When the etch reaction 1/2 Al2O3(s) + 3 HCl(g) + 2 PEt3(g) → AlCl3(PEt3)2(g) + 1.5 H2O(g) of bulk Al2O3 (R-3c) is calculated with rev-vdW-DF2//r2SCAN+rVV10 (remark: only r2SCAN+rVV10 has a lab check's verdict), the energy of the overall reaction per atom removed is -0.92 eV.

When the reaction Si-H* + SiH2Me2 → Si-SiHMe2* + H2 (ligand exchange on a hydrogen-ended surface) on hydrogen-passivated Si(100)-2×1 surface with one H bonded to each dimer Si atom (simulation box cross-sectional area: 1.18 nm2) is calculated with transition-state theory on r2SCAN+rVV10 (remark: not checked against measurements), the base-10 logarithm of the forward reaction rate (s⁻¹ per vacant site) for the gaseous reactant at 1 Torr and 100 °C is -25.5, the base-10 logarithm of the forward reaction rate (s⁻¹ per vacant site) for the gaseous reactant at 1 Torr and 200 °C is -19.6, the base-10 logarithm of the forward reaction rate (s⁻¹ per vacant site) for the gaseous reactant at 1 Torr and 300 °C is -15.7, the base-10 logarithm of the forward reaction rate (s⁻¹ per vacant site) for the gaseous reactant at 1 Torr and 400 °C is -12.9, the base-10 logarithm of the forward reaction rate constant (s⁻¹) from the adsorbed complex at 100 °C is -17.8 and the base-10 logarithm of the forward reaction rate constant (s⁻¹) from the adsorbed complex at 200 °C is -11.3.

We ran r2SCAN on a Zn atom (bonded to 4 O; 3.81 Å from the defect) at an O vacancy (charge 0; the missing O was bonded to 1 Ga and 2 Zn; nearest metals Ga at 1.5 Å, Zn at 1.5 Å, Zn at 2.2 Å, Zn at 3.2 Å and Zn at 3.6 Å) in amorphous ternary oxide containing gallium and zinc in a mole ratio of 1 to 5 (remark: not checked against measurements; a learned potential made the glass; with the core hole its sign may differ) and found that its initial-state zinc 1s core-electron binding energy minus its mean value in the film without defects is -0.04 eV and its Zn 1s BE shift (initial state only, same atom, defective minus pristine) is -0.02 eV.

When the surface reaction N2O_ads → NO_ads + N_ads on Rh(111) with 3.0 × 10¹⁴ cm⁻² of preadsorbed PF3 (slab area 1.01 × 10⁻¹⁴ cm² per cell) is calculated with optB88-vdW//rev-vdW-DF2 (remark: the same calculation in rev-vdW-DF2 missed its lab check on clean surfaces' barriers; the saddle is mainly another motion than the bond's breaking), the activation energy from the adsorbed reactant is 0.18 eV, the reverse reaction barrier with respect to separately adsorbed products is 2.00 eV, the ETS − E(gas-phase reactant) is -0.39 eV and the change in transition-state energy from the clean surface, with both energies relative to the gas is -0.01 eV.

When Zn-substituted wurtzite BeO (33.3% cation-site substitution) (zero stress, one Be32Zn16O48 SQS supercell, best unconstrained minimum-energy path found for switching 48 f.u.) is calculated with HSE06 on r2SCAN+rVV10 geometries, the computed band gap (at the transition state) is 4.9 eV.

We ran r2SCAN with HSE06 band edges on Ta on Al's site in MgAl2O4 spinel (Fd-3m) and found that its max. stable charge state q is 2 e and its lowest thermodynamically stable charge state is -1 e.

We ran r2SCAN on a suspended (100)-oriented film, 1.95 nm in thickness, of TiSi (Pnma, No. 62) (24-atomic-layer slab, both surfaces Ti-terminated, unrelaxed spacing of 0.86 Å to the subsurface Si layer, T = 300 K, transport along [010]) (remark: not checked against measurements; very sensitive to the Fermi level) and found that its ballistic conductance per width G/W at -0.2 eV relative to the Fermi level is 8.47 G₀/nm, its ballistic conductance per width G/W at -0.1 eV relative to the Fermi level is 6.76 G₀/nm, its ballistic conductance per width G/W at +0.1 eV relative to the Fermi level is 5.97 G₀/nm and its ballistic conductance per width G/W at +0.2 eV relative to the Fermi level is 5.41 G₀/nm.

When W_Si in zinc-blende SiC (3C polytype, charge 0, spin 1, about Td symmetry, nucleus: Si with 4 C at 1.89 Å, 4.36 Å from the atom with the most spin, mean of 6 alike) is calculated with r2SCAN on HSE06 geometries (remark: the isotropic part lacks core polarization), the ²⁹Si isotropic hyperfine coupling constant is -1.37 MHz and the silicon-29 dipolar hyperfine coupling constant (A∥ − A_iso)/2 is -0.17 MHz.